Calculated properties

| formula | symmetry | functional | result |
|---|---|---|---|
| yttrium copper telluride YCuTe2 | P-42_1m, tetragonal | r²SCAN+rVV10 | formation energy relative to the convex hull 110 meV per atom; atomisation energy per atom 4.34 eV atom⁻¹; crystallographic density D_x 6.03 g cm⁻³; energy of formation including the spin-orbit interaction -0.959 eV atom⁻¹ |
| NaCe2P3O12 | Cc, monoclinic | r²SCAN | computed minimum direct energy gap 1.35 eV |
| HfZrNbPd | P4mm | r²SCAN | reflectance at a wavelength of 450 nm 53 %; reflectance at a wavelength of 550 nm 63 %; reflectance at a wavelength of 633 nm 62 %; reflectance at a wavelength of 650 nm 63 % |
| LaCo5Ga7 intermetallic | Imm2, orthorhombic | r²SCAN | D(E_F) 0.39 per eV per atom |
| CaLaO4 | Cm, monoclinic | r²SCAN | principal EFG component V_zz at the Ca site 1.88 ×10²¹ V/m²; asymmetry parameter of the electric field gradient at Ca 0.21; absolute value of the nuclear quadrupole coupling constant of calcium 1.86 MHz; highest zero-field quadrupole resonance frequency of the Ca nuclei 0.396 MHz; principal EFG component V_zz at the La site 5.33 ×10²¹ V/m²; asymmetry parameter of the electric field gradient at La 0.08 |
| La2Ni3PdSn4 intermetallic | P-4m2, tetragonal | r²SCAN | occupation n_5d per La atom 2.2; band center ε_5d − E_F of occupied La states -2.33 eV; occupation n_4f per La atom 0.2; band center ε_4f − E_F of occupied La states -1.65 eV; occupation n_3d per Ni atom 8.9; band center ε_3d − E_F of occupied Ni states -1.72 eV |
| C8H12O6P2 | P2_1/c, monoclinic | r²SCAN+rVV10 | occupation n_2p per O atom 5.0; occupied O 2p band center relative to the valence band maximum -4.01 eV |
| TiWZn intermetallic | P4/nmm, tetragonal | r²SCAN | Zn–Zn nearest-neighbor distance 2.61 Å; W–W nearest-neighbor distance 2.70 Å; shortest Ti–W distance 2.72 Å |
| copper zirconium tungsten sulfide Cu6ZrWS8 | F-43m, cubic | r²SCAN | principal EFG component V_zz at the Cu site 4.94 ×10²¹ V/m²; asymmetry parameter of the electric field gradient at Cu 0.44; absolute value of the nuclear quadrupole coupling constant of copper 26.3 MHz; highest zero-field quadrupole resonance frequency of the Cu nuclei 13.5 MHz; principal EFG component V_zz at the Zr site 0.00 ×10²¹ V/m²; principal EFG component V_zz at the W site 0.00 ×10²¹ V/m² |
| Y6InGa2 intermetallic | Immm, orthorhombic | r²SCAN | width of the photon-energy range with hyperbolic dispersion 0.00 eV; average interband contribution to Im(ε) in the 800–2500 nm range 34 |
| Ca4PrO(BO3)3 | Cm | r²SCAN shifted to the HSE06 gap | principal index of refraction at λ = 589 nm with vibration direction 17° from c 1.72; refractive index for 589 nm light polarised parallel to the b-axis 1.74; refractive index at 589 nm in a direction 29° from the a axis 1.75 |
| Zr3Ti2Bi3 intermetallic | P6_3/mcm, hexagonal | r²SCAN | absolute value of the nuclear quadrupole coupling constant of titanium 19.0 MHz; highest zero-field quadrupole resonance frequency of the Ti nuclei 4.07 MHz; principal EFG component V_zz at the Bi site 26.0 ×10²¹ V/m²; asymmetry parameter of the electric field gradient at Bi 0.48; absolute value of the nuclear quadrupole coupling constant of bismuth 265 MHz; highest zero-field quadrupole resonance frequency of the Bi nuclei 43.4 MHz |
| LaZrZn2 intermetallic | P4/mmm, tetragonal | r²SCAN | reflectance at a wavelength of 450 nm 61 %; reflectance at a wavelength of 550 nm 53 %; reflectance at a wavelength of 633 nm 53 %; reflectance at a wavelength of 650 nm 53 % |
| Sr2CaIrO6 | Fm-3m | r²SCAN | shortest Ir–O distance 1.91 Å; shortest Ca–O distance 2.20 Å; shortest Sr–O distance 2.91 Å |
| Ni(H2PO2)2·6H2O | C2/c | r²SCAN+rVV10 | energy separation between the spin-up and spin-down valence band maxima 0.28 eV; absolute difference between majority- and minority-spin CBM energies 1.30 eV |
| ZrPdAuGa | F-43m | r²SCAN | lightness (L*) 75; CIE 1976 a* coordinate 2; color parameter b* 8; C* value in CIELAB color space 8 |